Relaxed structures from a DFT study of randomly placed Ag atoms on Cu sites in Cu (Fm-3m); 25.0 per 100 lattice sites

They can include metastable forms, forms that only their symmetry keeps from distorting, and reference structures, such as a clean host or a free molecule. Many lattices were held, and may come from another functional. Learned potentials proposed many of the starting structures, and made any amorphous part.

A periodic cell (52 Ag and 156 Cu atoms), relaxed in PBEsol with the lattice free:
208
Lattice="3.6592 -9.2988 9.2729 3.6632 -7.4511 -11.1411 12.875 5.61 0.0036" pbc="T T T"
Cu 16.541 -1.861 -11.115
Cu 5.437 -7.472 -9.267
Cu 11.05 -5.374 -9.286
Cu 9.237 -3.67 -9.275
Cu 12.864 -3.6 -9.274
Cu 16.546 -3.644 -9.264
Cu 14.755 -1.901 -9.285
Ag 7.302 -5.638 -9.214
Ag 11.074 -7.434 -7.564
Cu 3.633 -7.47 -7.469
Cu 9.255 -5.483 -7.539
Cu 12.933 -5.404 -7.49
Cu 7.406 -3.633 -7.54
Cu 11.055 -3.618 -7.453
Cu 14.701 -3.617 -7.458
Cu 5.455 -9.279 -7.445
Cu 7.294 -7.533 -7.421
Cu 5.374 -5.63 -7.44
Cu 16.487 -5.416 -7.427
Cu 12.86 -1.867 -7.386
Cu 14.729 -0.064 -7.429
Ag 7.374 -5.49 -5.772
Cu 5.484 -11.096 -5.69
Cu 7.315 -9.371 -5.718
Ag 11.097 -9.37 -5.684
Cu 5.412 -7.507 -5.721
Cu 9.169 -7.472 -5.748
Cu 3.598 -5.651 -5.674
Ag 11.046 -5.572 -5.662
Cu 14.667 -5.454 -5.683
Cu 16.488 -3.678 -5.653
Cu 9.225 -3.623 -5.704
Cu 12.914 -3.612 -5.665
Cu 9.166 -11.242 -5.649
Cu 12.956 -7.481 -5.592
Ag 16.463 -7.361 -5.576
Cu 5.431 -3.697 -5.638
Ag 7.378 -1.814 -5.551
Cu 11.02 -1.769 -5.641
Cu 14.698 -1.828 -5.641
Cu 12.868 -0.007 -5.622
Cu 14.679 1.733 -5.616
Cu 7.287 -11.154 -3.856
Cu 5.434 -9.362 -3.943
Cu 3.624 -7.469 -3.909
Ag 7.319 -7.47 -3.886
Ag 5.435 -5.551 -3.854
Cu 9.18 -5.587 -3.858
Cu 14.699 -3.653 -3.86
Cu 12.913 -1.786 -3.869
Cu 14.657 -11.269 -3.769
Cu 11.105 -11.222 -3.763
Cu 16.506 -9.451 -3.762
Ag 9.223 -9.358 -3.81
Cu 12.832 -9.359 -3.759
Cu 11.058 -7.497 -3.77
Cu 14.652 -7.522 -3.759
Ag 18.441 -7.458 -3.768
Cu 16.448 -5.507 -3.842
Cu 7.45 -3.657 -3.768
Ag 3.561 -3.634 -3.751
Ag 11.001 -3.614 -3.792
Cu 9.195 -1.75 -3.752
Cu 11.102 0.021 -3.803
Cu 14.688 0.009 -3.815
Cu 9.077 -12.995 -3.746
Ag 12.957 -5.591 -3.744
Cu 5.504 -1.772 -3.701
Cu 7.302 0.076 -3.68
Cu 12.957 1.811 -3.705
Ag 16.593 -3.799 -1.957
Ag 14.714 -1.795 -1.954
Cu 9.106 -14.946 -1.874
Ag 11.022 -13.089 -1.898
Cu 14.646 -12.983 -1.881
Cu 5.483 -11.262 -1.929
Cu 16.517 -11.271 -1.906
Ag 9.173 -11.229 -1.882
Cu 12.827 -11.227 -1.889
Ag 14.622 -9.426 -1.914
Cu 18.389 -9.433 -1.873
Ag 7.167 -9.309 -1.915
Cu 11.148 -9.332 -1.894
Cu 9.248 -7.527 -1.914
Cu 12.854 -7.539 -1.912
Ag 16.517 -7.466 -1.915
Ag 7.503 -5.554 -1.856
Ag 10.894 -5.617 -1.914
Cu 14.732 -5.631 -1.904
Cu 3.56 -5.472 -1.875
Ag 5.566 -3.675 -1.855
Cu 12.945 -3.691 -1.917
Cu 9.104 -3.549 -1.884
Cu 7.367 -1.796 -1.938
Ag 11.127 -1.751 -1.868
Cu 5.516 0.048 -1.882
Ag 9.182 0.093 -1.862
Cu 12.924 0.114 -1.92
Ag 11.1 1.974 -1.858
Cu 7.317 -13.172 -1.844
Ag 5.34 -7.312 -1.812
Cu 1.748 -3.616 -1.844
Cu 3.64 -1.736 -1.827
Cu 12.931 3.792 -1.752
Ag 12.892 -5.681 -0.083
Cu 7.3 -14.965 -0.022
Cu 9.08 -13.143 0.03
Ag 7.219 -11.249 -0.026
Cu 14.632 -11.224 0.012
Cu 11.139 -11.141 0.004
Ag 16.536 -9.43 0.017
Ag 9.257 -9.272 0
Cu 12.844 -9.31 0.036
Cu 18.381 -7.581 -0.014
Cu 11.073 -7.515 -0.006
Cu 14.677 -7.547 0.023
Cu 16.581 -5.686 -0.009
Ag 10.937 -3.691 -0.002
Ag 14.792 -3.671 0.023
Cu 9.109 -1.861 0.039
Cu 3.665 0.03 0.013
Cu 11.15 0.115 -0.027
Ag 14.649 0.069 0.05
Cu 5.546 1.899 -0.004
Cu 9.205 2.105 0.031
Cu 11.06 3.832 0.04
Cu 5.354 -9.284 0.121
Ag 7.292 -7.419 0.138
Cu 9.181 -5.639 0.126
Cu 7.446 -3.731 0.108
Ag 3.615 -3.636 0.077
Cu 1.815 -1.765 0.062
Ag 5.555 -1.804 0.094
Cu 12.848 -1.805 0.062
Ag 7.343 0.133 0.069
Cu 12.898 2.05 0.067
Cu 3.699 -7.334 0.188
Cu 5.488 -5.495 0.171
Cu 12.894 -11.103 1.817
Ag 9.362 0.119 1.794
Cu 11.047 2.106 1.844
Cu 7.279 -13.165 1.867
Ag 5.454 -11.237 1.91
Ag 9.134 -11.185 1.855
Cu 7.273 -9.295 1.942
Cu 14.654 -9.309 1.883
Cu 11.097 -9.239 1.896
Cu 12.88 -7.553 1.928
Cu 16.541 -7.583 1.853
Cu 9.223 -7.513 1.95
Cu 5.445 -7.4 1.928
Ag 14.744 -5.698 1.909
Cu 7.38 -5.494 1.911
Cu 5.555 -3.718 1.947
Ag 12.855 -3.714 1.932
Cu 16.546 -3.655 1.948
Cu 7.424 -1.982 1.946
Cu 10.972 -1.862 1.861
Cu 3.609 -1.779 1.941
Cu 14.71 -1.792 1.912
Cu 5.457 0.015 1.933
Ag 11.004 -5.696 1.967
Cu 3.671 -5.496 1.95
Cu 9.186 -3.726 1.968
Cu 1.792 -3.59 1.962
Ag 12.767 0.125 1.956
Ag 3.602 -7.394 3.747
Ag 7.359 -7.39 3.723
Cu 5.51 -5.487 3.694
Cu 7.385 -3.801 3.718
Cu 3.666 -3.678 3.671
Cu 5.473 -1.912 3.651
Cu 9.334 -1.914 3.708
Cu 14.723 0.162 3.723
Cu 7.324 -11.071 3.764
Cu 5.531 -9.309 3.76
Cu 9.168 -9.264 3.777
Cu 12.886 -9.25 3.753
Cu 11.002 -7.512 3.808
Cu 14.683 -7.525 3.785
Cu 9.191 -5.57 3.818
Cu 12.857 -5.643 3.827
Ag 16.539 -5.641 3.849
Cu 10.982 -3.778 3.828
Cu 14.657 -3.747 3.809
Ag 12.814 -1.863 3.809
Cu 10.939 0.108 3.783
Cu 12.819 -7.409 5.531
Cu 3.665 -5.466 5.499
Cu 7.37 -9.319 5.621
Cu 9.19 -7.42 5.625
Cu 11.02 -5.621 5.563
Cu 14.593 -5.565 5.59
Cu 7.383 -5.518 5.636
Cu 9.237 -3.799 5.583
Cu 12.82 -3.791 5.617
Cu 5.521 -11.072 5.666
Ag 5.529 -7.389 5.679
Ag 16.493 -3.713 5.708
Cu 10.953 -1.941 5.65
Cu 14.655 -1.911 5.652
Cu 7.409 -7.498 7.446
Cu 10.987 -7.33 7.401
Cu 9.221 -5.597 7.383
Cu 12.796 -5.553 7.407
Cu 5.54 -9.298 7.538
Cu 3.661 -7.496 7.534
Cu 14.63 -3.764 7.486

A periodic cell (52 Ag and 156 Cu atoms), relaxed in PBEsol with the lattice free:
208
Lattice="3.66 -7.4504 -11.1046 -11.1079 3.6757 -7.4126 7.4151 11.1557 -3.6564" pbc="T T T"
Ag -0.067 7.385 -22.101
Ag -1.954 3.629 -20.456
Cu -0.006 5.528 -20.326
Ag -5.689 -1.847 -18.463
Cu -3.813 0.034 -18.489
Ag -1.917 5.518 -18.502
Cu 1.81 5.583 -18.496
Cu -0.021 7.451 -18.459
Ag -1.969 1.786 -18.41
Ag 0.041 3.627 -18.443
Cu -3.861 3.654 -18.43
Cu -5.678 -3.794 -16.559
Ag -3.756 -1.799 -16.607
Cu -5.701 0.028 -16.592
Cu -1.874 -0.041 -16.576
Cu 1.948 -0.033 -16.552
Cu -3.875 1.748 -16.621
Cu 3.728 1.766 -16.597
Cu -1.92 3.683 -16.588
Cu -3.785 5.532 -16.622
Cu -1.906 7.404 -16.605
Cu 1.813 7.525 -16.55
Cu 0 9.242 -16.632
Cu -7.447 -1.892 -16.515
Cu 0.04 1.739 -16.542
Ag 1.889 3.606 -16.493
Ag 5.556 3.708 -16.537
Ag 0.007 5.609 -16.548
Ag 3.629 5.585 -16.486
Ag -1.905 9.272 -14.855
Ag 0.033 -3.855 -14.751
Ag -3.758 -3.707 -14.784
Cu 1.993 -1.882 -14.765
Cu 0.045 -0.023 -14.769
Cu 3.697 0.032 -14.771
Cu -5.654 1.78 -14.82
Ag -1.864 1.761 -14.773
Cu 1.865 1.751 -14.771
Ag -3.809 3.695 -14.82
Cu -1.92 5.555 -14.795
Cu -3.765 7.328 -14.817
Cu 1.884 9.285 -14.811
Cu -5.663 -1.853 -14.745
Cu -1.885 -1.755 -14.731
Cu -7.392 -0.038 -14.727
Cu -3.834 -0.049 -14.746
Cu 5.496 1.767 -14.727
Cu 3.75 3.62 -14.663
Cu -0.082 3.665 -14.748
Cu 1.816 5.63 -14.654
Cu 0.016 7.406 -14.749
Cu 3.646 7.507 -14.662
Cu 7.356 3.717 -14.605
Cu 5.572 5.583 -14.576
Cu -1.914 7.3 -13.067
Cu -7.34 1.813 -13.02
Cu 7.233 1.798 -12.953
Cu 5.487 3.644 -12.961
Cu -1.835 3.765 -12.953
Cu -3.76 5.504 -12.988
Cu -0.062 5.512 -13.031
Cu 3.662 5.59 -12.993
Cu -5.537 7.424 -13.013
Cu 5.553 7.536 -12.961
Cu -3.713 9.222 -12.97
Ag 0.067 9.285 -13.003
Cu -1.891 11.097 -12.964
Cu 1.919 -3.741 -12.864
Ag 0.055 -1.851 -12.867
Cu 7.306 -1.87 -12.942
Cu -3.757 -1.797 -12.909
Cu -5.628 -0.09 -12.946
Cu -1.872 -0.092 -12.871
Cu 5.488 -0.041 -12.863
Ag 1.913 0.061 -12.856
Ag -3.825 1.779 -12.893
Cu -0.009 1.806 -12.92
Cu 3.796 1.813 -12.88
Ag 1.844 3.624 -12.937
Cu -5.617 3.667 -12.911
Cu 9.219 3.782 -12.895
Cu 7.434 5.599 -12.949
Cu 1.891 7.394 -12.934
Cu 3.648 9.278 -12.915
Ag -1.884 -3.704 -12.812
Cu 3.635 -1.838 -12.849
Cu -0.012 -5.519 -12.744
Ag -9.236 1.72 -11.255
Cu -1.884 9.264 -11.255
Cu -7.335 -0.029 -11.2
Cu -7.397 3.6 -11.154
Cu 1.869 5.509 -11.169
Ag 5.498 5.62 -11.207
Ag -0.085 7.298 -11.186
Cu 3.671 7.481 -11.179
Cu -3.763 -0.086 -11.084
Cu -5.616 1.804 -11.074
Cu 5.51 1.797 -11.053
Ag -1.818 1.882 -11.105
Cu 3.721 3.589 -11.09
Cu -3.732 3.737 -11.124
Cu 0.016 3.743 -11.078
Ag 7.333 3.713 -11.093
Cu -1.86 5.399 -11.115
Cu -5.495 5.492 -11.118
Ag -3.662 7.305 -11.147
Cu 7.384 7.443 -11.065
Cu -5.618 9.141 -11.122
Cu 1.925 9.324 -11.132
Cu -3.592 11.109 -11.07
Ag -0.023 11.192 -11.113
Cu 1.84 -5.507 -11.042
Cu 0.016 -3.7 -10.985
Cu 3.629 -3.641 -11.037
Cu -1.898 -1.825 -11.021
Cu 1.896 -1.839 -10.986
Cu 5.481 -1.833 -11.036
Cu 0.049 -0.002 -10.978
Cu 3.725 0.002 -10.995
Cu 9.258 5.539 -10.99
Cu -1.884 12.955 -11.028
Cu 1.847 1.845 -10.948
Cu -7.424 1.812 -9.368
Cu -5.505 3.645 -9.387
Cu -9.267 3.682 -9.358
Ag -7.418 5.527 -9.396
Cu 3.674 9.284 -9.363
Cu -5.473 0.002 -9.337
Cu -3.708 1.892 -9.316
Cu 3.735 1.853 -9.256
Cu 1.807 3.709 -9.294
Cu -3.638 5.44 -9.286
Ag 3.69 5.476 -9.252
Cu 7.337 5.586 -9.254
Cu -5.614 7.429 -9.314
Ag 1.798 7.395 -9.268
Cu 5.56 7.417 -9.312
Ag -3.547 9.235 -9.304
Cu 0.009 -1.852 -9.198
Cu 3.712 -1.807 -9.204
Cu 1.869 -0.053 -9.235
Ag -1.878 -0.026 -9.17
Cu 5.477 0.001 -9.25
Cu 0.008 1.89 -9.237
Cu 5.534 3.633 -9.188
Cu -1.829 3.706 -9.236
Cu 0.001 5.444 -9.229
Cu -1.771 7.204 -9.223
Ag -0.12 9.274 -9.218
Cu 1.833 11.109 -9.232
Cu -1.828 11.249 -9.202
Ag 1.867 -3.699 -9.142
Cu -0.015 12.967 -9.137
Ag 1.856 1.858 -7.457
Cu -3.582 3.687 -7.454
Ag -5.514 5.514 -7.456
Cu 7.341 7.368 -7.495
Ag 5.542 9.266 -7.515
Ag 3.679 11.208 -7.484
Cu -1.878 -1.936 -7.404
Cu 1.898 -1.803 -7.365
Cu -3.727 -0.047 -7.388
Cu 0.032 -0.04 -7.389
Cu 3.757 -0.036 -7.421
Ag -5.459 1.859 -7.431
Cu -1.829 1.903 -7.437
Cu 5.494 1.887 -7.419
Ag -7.487 3.594 -7.399
Cu -0.024 3.706 -7.427
Cu 3.722 3.725 -7.38
Cu -1.767 5.473 -7.423
Cu 5.62 5.498 -7.406
Ag -3.575 7.39 -7.382
Cu 0.008 11.164 -7.388
Cu 1.821 12.978 -7.444
Cu 1.758 5.462 -7.328
Cu -0.026 7.33 -7.328
Ag 3.637 7.39 -7.33
Cu 1.782 9.291 -7.342
Cu -1.721 9.206 -7.247
Cu -1.849 0.027 -5.76
Cu 1.835 -3.746 -5.709
Cu 0 -1.907 -5.73
Cu -3.591 1.881 -5.651
Cu 1.9 -0.034 -5.637
Cu -0.03 1.895 -5.649
Cu -1.767 3.666 -5.613
Cu 1.769 3.717 -5.559
Cu -0.063 5.531 -5.59
Cu 3.671 5.451 -5.574
Cu 1.767 7.446 -5.553
Ag 3.728 1.875 -5.496
Cu -5.499 3.648 -5.509
Ag -3.599 5.533 -5.464
Ag 7.426 9.255 -5.502
Ag 5.447 11.202 -5.462
Ag 5.534 7.348 -5.416
Cu 3.623 9.241 -5.401
Ag 0.008 0.056 -3.845
Cu -1.788 1.878 -3.783
Cu 1.771 1.911 -3.79
Cu -0.087 3.673 -3.763
Ag 1.777 5.61 -3.757
Cu 3.724 3.775 -3.743
Cu 3.58 7.434 -3.684
Cu 5.425 9.34 -3.576
Cu -0.065 1.901 -1.899
Ag 1.763 3.768 -1.868

A periodic cell (52 Ag and 156 Cu atoms), relaxed in PBEsol with the lattice free:
208
Lattice="-0.0036 7.335 10.9901 0.0002 -11.0107 7.3322 15.1382 -0.0024 -0.003" pbc="T T T"
Cu 0.054 0.002 0.079
Cu 7.594 -0.002 0.079
Cu 3.77 -1.855 1.798
Cu 7.589 -1.881 1.793
Ag 11.395 -1.852 1.79
Cu 15.106 -1.869 1.779
Ag 5.663 -0.065 1.841
Cu 1.886 0.022 1.804
Cu 9.471 0.03 1.827
Cu 13.251 -0.009 1.836
Cu 0.018 -3.701 3.588
Cu 3.743 -3.676 3.62
Cu 7.552 -3.601 3.6
Ag 1.918 -1.909 3.567
Ag 15.077 0.052 3.602
Ag 13.286 -5.451 3.687
Cu 1.867 -5.397 3.66
Cu 9.595 -5.392 3.693
Cu 11.406 -3.67 3.725
Cu 5.613 -1.939 3.699
Cu 13.224 -1.903 3.659
Ag 9.498 -1.846 3.714
Cu 3.823 -0.043 3.689
Ag 7.559 0.007 3.747
Cu 11.409 0.026 3.681
Cu 9.51 1.767 3.733
Cu 1.908 1.903 3.694
Cu 5.665 1.915 3.732
Cu 13.207 1.859 3.654
Ag 7.614 -5.431 5.429
Cu 5.588 -0.027 5.417
Cu 13.167 -0.011 5.447
Cu 11.347 1.816 5.413
Cu 3.822 1.927 5.389
Ag 5.616 -7.445 5.484
Cu 9.601 -7.285 5.458
Cu 13.316 -7.335 5.531
Cu 11.414 -5.507 5.515
Cu 3.695 -5.417 5.503
Cu 1.92 -3.724 5.522
Cu 5.582 -3.666 5.52
Cu 9.582 -3.648 5.507
Cu 3.808 -1.955 5.488
Cu 7.484 -1.951 5.455
Ag 15.088 -1.967 5.493
Cu 11.429 -1.828 5.522
Ag 1.955 -0.017 5.464
Cu 9.556 0.031 5.531
Cu 7.547 1.916 5.483
Cu 15.126 1.887 5.464
Cu 1.818 -7.323 5.566
Cu 0.055 -5.45 5.554
Cu 13.209 -3.702 5.585
Cu 9.512 -1.825 7.246
Ag 7.502 -0.067 7.224
Cu 9.443 1.839 7.243
Cu 5.611 1.902 7.175
Cu 0.006 3.741 7.243
Cu 7.541 3.682 7.173
Cu 3.775 3.769 7.183
Cu 1.81 -9.193 7.322
Ag 9.552 -9.154 7.317
Cu 0.056 -7.282 7.344
Ag 3.716 -7.297 7.342
Cu 11.475 -7.313 7.325
Cu 13.289 -5.568 7.28
Cu 1.866 -5.456 7.345
Cu 5.594 -5.469 7.339
Cu 0.06 -3.739 7.346
Cu 3.736 -3.713 7.337
Cu 11.384 -3.674 7.277
Cu 5.611 -1.909 7.3
Cu 13.201 -1.833 7.295
Ag 3.878 -0.037 7.34
Cu 11.336 0.044 7.263
Ag 13.279 1.85 7.302
Ag 1.918 1.931 7.294
Ag 11.308 3.625 7.289
Cu 11.434 -10.978 7.362
Cu 5.673 -9.207 7.407
Ag 13.319 -9.156 7.369
Ag 7.507 -7.336 7.403
Ag 9.581 -5.508 7.378
Ag 7.599 -3.621 7.392
Cu 1.943 -1.991 7.369
Ag 15.125 -0.068 7.389
Cu 9.481 0.046 9.041
Cu 0.084 -9.123 9.128
Cu 0.064 -5.503 9.119
Ag 13.294 -3.743 9.108
Ag 11.347 -1.81 9.112
Ag 7.484 1.896 9.085
Ag 5.491 3.704 9.116
Cu 9.453 3.694 9.111
Ag 7.525 5.438 9.147
Cu 3.701 5.608 9.141
Ag 3.737 -9.161 9.24
Cu 7.529 -9.17 9.249
Cu 11.422 -9.219 9.245
Cu 1.864 -7.271 9.171
Cu 13.245 -7.277 9.171
Cu 3.712 -5.502 9.228
Cu 11.419 -5.543 9.239
Cu 1.903 -3.725 9.174
Ag 5.606 -3.704 9.226
Cu 9.467 -3.725 9.241
Cu 0.047 -1.976 9.167
Cu 3.752 -1.928 9.228
Cu 7.527 -1.807 9.194
Cu 5.617 -0.082 9.215
Cu 13.193 0.001 9.152
Cu 11.378 1.804 9.151
Cu 15.117 1.932 9.221
Cu 13.307 3.645 9.214
Ag 1.976 3.728 9.209
Ag 11.461 5.485 9.207
Ag 15.131 5.54 9.165
Ag 9.511 -7.38 9.328
Cu 5.649 -7.277 9.272
Cu 7.526 -5.521 9.307
Ag 1.945 -0.052 9.263
Cu 3.842 1.786 9.274
Cu 11.389 -3.726 10.934
Ag 9.508 1.917 10.937
Cu 11.452 -7.389 11.018
Ag 0.012 -7.312 10.98
Cu 7.499 -7.345 11.046
Cu 3.745 -7.247 11.033
Cu 1.902 -5.46 11.001
Cu 9.406 -5.5 11.002
Cu 13.302 -5.506 10.993
Cu 0.05 -3.735 11.002
Cu 3.716 -3.723 11.035
Cu 7.491 -3.708 11.009
Cu 1.884 -2.018 10.99
Cu 5.591 -1.884 11.05
Cu 13.307 -1.924 10.965
Ag 9.419 -1.809 10.966
Cu 3.872 -0.044 11.006
Ag 15.012 -0.024 10.961
Cu 11.496 0.078 10.971
Cu 1.901 1.9 11.004
Cu 13.227 1.895 10.989
Cu 11.437 3.63 10.972
Cu 15.125 3.662 11.036
Cu 5.598 5.48 11.017
Cu 13.328 5.528 11.032
Cu 3.665 7.318 10.997
Cu 5.622 -5.543 11.061
Ag 7.437 0.03 11.075
Cu 5.588 1.884 11.114
Cu 3.763 3.707 11.084
Cu 7.506 3.688 11.07
Cu 9.426 5.416 11.058
Cu 1.892 5.544 11.09
Cu 9.401 -7.364 12.721
Ag 1.899 -0.057 12.698
Cu 1.863 3.628 12.746
Cu 5.637 -7.296 12.798
Cu 13.298 -7.318 12.784
Cu 1.917 -7.24 12.791
Cu 0.036 -5.46 12.847
Cu 3.741 -5.465 12.797
Cu 7.483 -5.542 12.788
Ag 11.403 -5.492 12.775
Cu 1.863 -3.699 12.819
Cu 5.608 -3.725 12.78
Ag 9.382 -3.727 12.844
Cu 13.373 -3.722 12.8
Cu 3.751 -1.963 12.779
Cu 15.104 -1.956 12.799
Cu 7.397 -1.949 12.806
Ag 11.527 -1.88 12.812
Cu 5.518 -0.07 12.81
Cu 13.238 0.04 12.822
Cu 0.011 1.904 12.771
Cu 3.708 1.89 12.758
Cu 11.45 1.948 12.826
Cu 7.56 1.983 12.839
Cu 13.311 3.688 12.777
Cu 5.645 3.771 12.783
Ag 9.605 0.114 12.869
Cu 9.459 3.644 12.853
Cu 5.596 -5.478 14.534
Cu 5.575 -1.939 14.543
Cu 9.368 -5.602 14.588
Cu 1.904 -5.452 14.59
Cu 13.336 -5.5 14.607
Cu 0.008 -3.656 14.627
Cu 3.713 -3.693 14.603
Cu 7.436 -3.698 14.592
Ag 7.521 -0.043 14.553
Ag 5.587 1.916 14.561
Cu 11.53 -3.686 14.691
Cu 1.853 -1.989 14.654
Cu 13.33 -1.869 14.708
Ag 9.518 -1.837 14.713
Ag 3.639 -0.053 14.677
Ag 0.054 -0.038 14.664
Cu 11.48 0.026 14.739
Ag 9.479 -3.762 16.485
Cu 1.882 -3.683 16.502
Ag 5.596 -3.639 16.508
Cu 13.306 -3.633 16.483
Cu 0.065 -1.907 16.51
Cu 3.613 -1.93 16.514
Cu 7.547 -1.906 16.495
Cu 11.494 -1.819 16.463
